Al3In3SbAs4P [Cm] | HSE06 (remark: doubtful: it includes the strain energy of another functional's geometry) | formation energy referenced to the Cm phases of In6SbAs4P and Al6SbAs4P 2.767 meV atom⁻¹